compound	symmetry	system	method	theoretical E_gap [eV]
PdPtGe2	Pmn21	on the lattice of PdNiGe2	LDA (VWN)	0.00